crystal	system	functional	remark	length of the Cl-Zr bond to the substrate [angstrom]	vertical distance above the highest heavy atom of the adsorbate-free surface [angstrom]
OH-terminated m-ZrO<sub>2</sub>(-111) (4.5 bridging OH nm⁻²)	Cl atom (bonded to Zr of the surface) of intact adsorbed Si2Cl6, at a coverage of 0.75/nm²	r²SCAN+rVV10	partly dissociated, with a bond stretched by over 18%; a bond of the surface opens	2.66	0.7